First-principles data

compound; space group; functional; result
rhombohedral ZrGeSi4N8; R3m; DFT (PBE); hole mass (harmonic mean over directions) 0.710 m_e
tetragonal In3P2As; I-4m2; r2SCAN+D4; "hole mass (harmonic mean over directions) 0.127 m_e; shear modulus (Hill average) 32.48 GPa; Young's modulus (Hill average) 83.78 GPa; elastic constant C11 117.3 GPa; elastic constant C12 29.75 GPa"